Computed values

According to rev-vdW-DF2, SiHF3 adsorbed on Mo(110) (remark: some starts fell apart, so it may be short-lived) has a ΔZPE of adsorption of 0.01 eV, a q<sub>Bader</sub>(ads) of -0.10 e, a ΔΦ upon adsorption (1 adsorbate per 1.12 nm²) of -0.10 eV and a highest harmonic vibrational frequency of the adsorbate of 2284 cm-1.

According to rev-vdW-DF2, NiI2 adsorbed on Ni-terminated δ-Ni2Si(100) (axes b < a < c) (remark: some starts fell apart, so it may be short-lived) has a ΔZPE of adsorption of 0.02 eV, a q<sub>Bader</sub>(ads) of -0.44 e, a ΔΦ upon adsorption (1 adsorbate per 1.05 nm²) of -0.22 eV and a highest harmonic vibrational frequency of the adsorbate of 215 cm-1.

At the rev-vdW-DF2 level, Rh(CH2CHCHCH2)Cp adsorbed on Rh(211) shows a ΔZPE of adsorption of -0.15 eV, a q<sub>Bader</sub>(ads) of -0.22 e, a ΔΦ upon adsorption (1 adsorbate per 1.78 nm²) of -0.63 eV and a highest harmonic vibrational frequency of the adsorbate of 3126 cm-1.

At the rev-vdW-DF2 level, Al(N(CH<sub>3</sub>)<sub>2</sub>)F<sub>2</sub> adspecies on the (110) surface of Al/Ni-terminated NiAl shows a ΔZPE of adsorption of 0.03 eV, a q<sub>Bader</sub>(ads) of -0.34 e, a ΔΦ upon adsorption (1 adsorbate per 0.94 nm²) of -0.08 eV and a highest harmonic vibrational frequency of the adsorbate of 3007 cm-1.

At the rev-vdW-DF2 level, AlBr<sub>2</sub>Cl/Al<sub>3</sub>Ti(110) (Al-terminated) shows a ΔZPE of adsorption of 0 eV, a q<sub>Bader</sub>(ads) of -1.21 e, a ΔΦ upon adsorption (1 adsorbate per 1.4 nm²) of 0.55 eV and a highest harmonic vibrational frequency of the adsorbate of 349 cm-1.

According to rev-vdW-DF2, Al(N(CH3)2)2(acac) adsorbed on Al-terminated RuAl(100) (acac: acetylacetonate) has a ΔZPE of adsorption of 0.01 eV, a q<sub>Bader</sub>(ads) of -1.88 e, a ΔΦ upon adsorption (1 adsorbate per 1.61 nm²) of -0.23 eV and a highest harmonic vibrational frequency of the adsorbate of 3048 cm-1.

According to rev-vdW-DF2, F adatom on Al-terminated Al<sub>3</sub>Ta(110) has a ΔZPE of adsorption of 0.04 eV, a q<sub>Bader</sub>(ads) of -0.98 e, a ΔΦ upon adsorption (1 adsorbate per 1.4 nm²) of 0.13 eV and a highest harmonic vibrational frequency of the adsorbate of 358 cm-1.

At the rev-vdW-DF2 level, CO adsorbed on the (010) surface of ScSi with mixed Sc/Si termination (lattice parameters c < a < b) (remark: the program warned about an electronic state) shows a ΔZPE of adsorption of 0.05 eV, a q<sub>Bader</sub>(ads) of -1.01 e, a ΔΦ upon adsorption (1 adsorbate per 1.16 nm²) of 0.46 eV and a highest harmonic vibrational frequency of the adsorbate of 1449 cm-1.

According to rev-vdW-DF2, SiHBr<sub>3</sub>/TaSi<sub>2</sub>(10-12) (Si-terminated) has a ΔZPE of adsorption of 0.02 eV, a q<sub>Bader</sub>(ads) of -0.03 e, a ΔΦ upon adsorption (1 adsorbate per 1.53 nm²) of -0.25 eV and a highest harmonic vibrational frequency of the adsorbate of 2211 cm-1.

At the rev-vdW-DF2 level, CH<sub>3</sub>OH/CoSi<sub>2</sub>(111) (Si-terminated) shows a ΔZPE of adsorption of 0.05 eV, a q<sub>Bader</sub>(ads) of -0.04 e, a ΔΦ upon adsorption (1 adsorbate per 1.12 nm²) of -0.95 eV and a highest harmonic vibrational frequency of the adsorbate of 3457 cm-1.

At the rev-vdW-DF2 level, atomic F adsorbed on Mo/Si-terminated tetragonal MoSi2(110) shows a ΔZPE of adsorption of 0.05 eV, a q<sub>Bader</sub>(ads) of -0.65 e, a ΔΦ upon adsorption (1 adsorbate per 1.25 nm²) of 0.33 eV and a highest harmonic vibrational frequency of the adsorbate of 504 cm-1.

According to rev-vdW-DF2, the HI/Ir(111) adsorption system (remark: some starts fell apart, so it may be short-lived) has a ΔZPE of adsorption of 0.03 eV, a q<sub>Bader</sub>(ads) of 0.26 e, a ΔΦ upon adsorption (1 adsorbate per 1.03 nm²) of -0.84 eV and a highest harmonic vibrational frequency of the adsorbate of 2022 cm-1.

According to rev-vdW-DF2, cyclo[CH<sub>2</sub>CH<sub>2</sub>CH<sub>2</sub>CH<sub>2</sub>CH<sub>2</sub>CH<sub>2</sub>]* on Si-terminated TiSi(210) (b < c < a setting) has a ΔZPE of adsorption of 0 eV, a q<sub>Bader</sub>(ads) of -0.08 e, a ΔΦ upon adsorption (1 adsorbate per 0.97 nm²) of -0.45 eV and a highest harmonic vibrational frequency of the adsorbate of 2964 cm-1.

At the rev-vdW-DF2 level, AlBrCl<sub>2</sub>* on γ-TiAl(110) with Al termination shows a ΔZPE of adsorption of 0.01 eV, a q<sub>Bader</sub>(ads) of -1.24 e, a ΔΦ upon adsorption (1 adsorbate per 1.37 nm²) of 0.64 eV and a highest harmonic vibrational frequency of the adsorbate of 354 cm-1.

According to rev-vdW-DF2, Br adatom on Si-terminated Mo<sub>5</sub>Si<sub>3</sub>(110) has a ΔZPE of adsorption of 0.02 eV, a q<sub>Bader</sub>(ads) of -0.46 e, a ΔΦ upon adsorption (1 adsorbate per 1.01 nm²) of 0.01 eV and a highest harmonic vibrational frequency of the adsorbate of 170 cm-1.

According to rev-vdW-DF2, CH<sub>3</sub>C(CH<sub>2</sub>)CH<sub>3</sub>/Mo<sub>3</sub>Si(110) (Si-terminated) has a ΔZPE of adsorption of 0.02 eV, a q<sub>Bader</sub>(ads) of 0.02 e, a ΔΦ upon adsorption (1 adsorbate per 1.35 nm²) of -0.53 eV and a highest harmonic vibrational frequency of the adsorbate of 3128 cm-1.